Computed values

Compound; Symmetry; System; Functional; Remark; Result
CuCrSe2; R3m; (10-14) surface, ending in half a plane of Cu over CrSe; DFT (r2SCAN); -; electron work function 5.1 eV
CaCuP; P63/mmc; V(Ca), under the most favorable growth conditions for the defect; r²SCAN with HSE06 band edges; -; formation energy ΔEf with the Fermi level at the center of the bandgap 0.17 eV
Zn4P6N12S; I-43m; N/S site exchange, charge: 0; DFT (r2SCAN); -; formation energy of a close antisite pair 4.97 eV
NaSbF6 (sodium hexafluoroantimonate); Fm-3m; (111) face, terminated by a half layer of Na, with 3 F beneath; DFT (r2SCAN); -; calculated energy gap at the surface 6.04 eV
Sr3(BO3)P; P63/mmc; V(P); r²SCAN with HSE06 band edges; -; "N_unpaired (q = +2) 1; N_unpaired (q = +1) 0.00; N_unpaired (q = 0) 1"
trigonal potassium hexafluorogermanate; -; O(F); hybrid DFT (HSE06); -; "(2+/+) charge transition level above the VBM 0.84 eV; (2+/+) charge transition level below the CBM 7.90 eV; (+/0) charge transition level above the VBM 1.96 eV; (+/0) charge transition level below the CBM 6.78 eV; (0/-) charge transition level above the VBM 4.83 eV; (0/-) charge transition level below the CBM 3.91 eV"
β-silicon nitride; P63/m; O(i)–B(Si) complex; hybrid DFT (HSE06); "B_Si–O_i(0) can rearrange into a lower defect; B_Si–O_i can rearrange into a lower defect"; "(0/-) charge transition level above the VBM 1.27 eV; (0/-) charge transition level below the CBM 4.50 eV"
Li2Pt(IO3)6; P3; H(i); hybrid DFT (HSE06); further charges may be stable; "(+/0) charge transition level above the VBM 2.41 eV; (+/0) charge transition level below the CBM 1.13 eV; (0/-) charge transition level above the VBM 2.59 eV; (0/-) charge transition level below the CBM 0.94 eV"
LaCuOS (lanthanum copper oxysulfide); P4/nmm; (101) face, S-terminated, with CuO beneath; DFT (r2SCAN); -; E_surf 0.8 J m⁻²
(01-12) beta-calcium nitride surface; -; Ca-terminated, with N beneath; DFT (r2SCAN); -; "unoccupied surface-state depth (Ec − Ess) 0.14 eV; mean of the two principal surface stresses (tension positive) 0.6 N/m"
(010) Tl2PbCu(NO2)6 surface; Fmmm; terminated by a half layer of Tl2O4, with N beneath; DFT (r2SCAN); -; Cu magnetic moment (topmost sites, within atomic spheres) 0.52 μ_B
cubic indium germanate; -; Cl(O), Wyckoff position 48f (0.42, 0.12, 0.12); hybrid DFT (HSE06); further charges may be stable; "(+/0) charge transition level above the VBM 3.09 eV; (+/0) charge transition level below the CBM 0.00 eV"
BiInS2; P3m1; -; r²SCAN+rVV10; -; "vertical distance between the top and bottom atoms of a layer 5.04 Å; monolayer strain on release from the crystal -0.2 %; stacking period per layer in the parent crystal 8.61 Å; d_min (interlayer, atom to atom) 3.54 Å"
Lu2O2(O2); C2/m; -; r²SCAN with HSE06 band edges; only lower bounds; "p-type pinning level above the valence band edge -0.06 eV; n-type pinning energy below the conduction band minimum 3.17 eV"
(11-20) GaRuF6 surface; R-3; terminated by 2 F, with F beneath; DFT (r2SCAN); -; mean of the two principal surface stresses (tension positive) 0.1 N/m
NaPbB5O9; P21/c; Fe(Na); DD-RSH-CAM; further charges may be stable; "(3+/2+) charge transition level above the VBM 0.82 eV; (3+/2+) charge transition level below the CBM 7.03 eV; (2+/+) charge transition level above the VBM 2.31 eV; (2+/+) charge transition level below the CBM 5.53 eV; (+/0) charge transition level above the VBM 6.18 eV; (+/0) charge transition level below the CBM 1.67 eV"